Computed values

SCAN+rVV10 predicts that iron(10-10) surface (P6/mmm, no. 191) (4.5 Å slab) has a work function of 4.3 eV. Experimentally, Fe (bcc, Im-3m) has a work function of 4.6 eV. AM05 gives MgZn2SSe2(11-20) surface (P3m1, no. 156) (8.0 Å slab) an electron affinity (EA) of 3.2 eV. PBEsol gives Cs2NaLaBr5Cl (I4mm) (remark: doubtful) a reciprocal of the direction-averaged inverse hole effective mass of 1.430 m₀. HSE06 predicts that the (11-20) surface of AgAuAl2O4 (P-6m2) (7.2 Å film) has a surface energy of 1.2 J m-2.